First-principles data

Rb2Se5 (C2/m) was studied in r²SCAN+D3(BJ), where its direction-averaged hole mass mh (harmonic mean) equals 0.494 m_e. AgCu4NiBi2 (#6) was studied in PET-OMat-S (machine-learned potential), where its bulk modulus B0 equals 91 GPa. TaNbMn (#74) was studied in SevenNet-l3i5 (machine-learned potential), where its bulk modulus B0 equals 211 GPa. Within rev-vdW-DF2, HfTiTa2Si8 (#3) (+2.25% shear deformation between [001] and [010]) is found to have an average DOS within approximately ±0.4 eV of the Fermi level of 0.282 states/eV per atom, a strain energy per atom of 2.334 meV/atom and a shear stress of 2.204 GPa.